Calculated properties

Compound & Case & Method & Remark & TS energy relative to separated reactants [eV] & Activation barrier from the adsorbed state [eV] \\
\hline
amorphous SiO2 with 4.1 OH per nm² & reaction O-H* + Mo(NtBu)2(NMe2)2 → O-Mo(NtBu)2(NMe2)* + HNMe2 (Mo(NtBu)2(NMe2)2 = bis(tert-butylimido)bis(dimethylamido)molybdenum) at a full inhibitor layer of trimethoxy(propyl)silane (bound by Si(nPr)(OMe)3 + H* → SiC5H13O2* + CH4O; 2.8 per nm²), 1.45 nm² cell & ωB97M-V//r2SCAN+rVV10 & not checked against measurements; from a constrained structure, not a true saddle; one patch of a glass that a learned potential made; the slab has a lower form & 3.71 & 4.67 \\